At the HSE06@PBE level, monoclinic Ge2SiN4 [P2_1/m] shows a calculated energy gap of 4.42 eV.
At the PBE0 level, tetragonal TiHfSr3O7 [I4mm] shows a calculated energy gap of 4.04 eV.
At the GGA-PBEsol level, cubic SrTiO3 [Pm-3m] shows a calculated energy gap of 1.79 eV. In experiments on it, the band gap is 3.2 eV (298 K).
According to GGA-PBEsol, monoclinic PtZrSe2Te2 [P2/m] has a calculated energy gap of 0.00 eV.
At the HSE06+D3(BJ) level, cesium hexaiodostannate(IV) double perovskite (-3% biaxial strain in the (001) plane) shows a calculated energy gap of 0.44 eV.
According to GGA-PBE, β-trisilicon tetranitride (started as P63) has a calculated energy gap of 4.34 eV. In experiments on Si3N4 (amorphous), the band gap is 5.0 eV (approximate value).
According to GGA-PBEsol, orthorhombic NiMnCoRu [Pmmm] has a calculated energy gap of 0.00 eV.
According to GGA-PBE, monoclinic Au2PTe3I2 [Pm] (+1% biaxial strain in the (001) plane) has a calculated energy gap of 0.00 eV.
At the optB88-vdW level, hexagonal HfSiC2 [P6_3mc] shows a calculated energy gap of 1.08 eV.
According to r2SCAN+D3(BJ), rhombohedral Bi2SeTe2 [R-3m] has a calculated energy gap of 0.26 eV. Measurements on it find a band gap of 0.3 eV.
At the HSE06@PBE level, tetragonal HfZr2O6 [I4/mmm] (at 1.5 GPa) shows a calculated energy gap of 5.43 eV.
At the HSE06@PBE level, monoclinic Ge3SiO8 [C2] (-1% biaxial strain in the (001) plane) shows a calculated energy gap of 5.78 eV.